| crystal | symmetry | case | method | remark | result |
|---|---|---|---|---|---|
| wurtzite GaN | P63mc | As on N's site, charge 0 | DFT (r2SCAN) | such values missed their lab check | initial-state N 1s binding-energy shift from the perfect crystal (mean over 9 atoms 3.3 Å from the defect's centre, the lower in value of 2 sorts there) -0.03 eV; initial-state N 1s binding-energy shift from the perfect crystal (one atom 3.3 Å from the defect's centre, the higher in value of 2 sorts there) 0.00 eV; initial-state N 1s binding-energy shift from the perfect crystal (one atom 5.2 Å from the defect's centre) 0.06 eV |
| 2H-aluminum nitride | - | Os at the Al position, q = +1 | DFT (r2SCAN) | such values missed their lab check | initial-state N 1s binding-energy shift from the perfect crystal (mean over 3 atoms 2.0 Å from the defect's centre) 1.54 eV; initial-state N 1s binding-energy shift from the perfect crystal (one atom 2.1 Å from the defect's centre) 1.24 eV; initial-state N 1s binding-energy shift from the perfect crystal (one atom 2.7 Å from the defect's centre) 1.13 eV |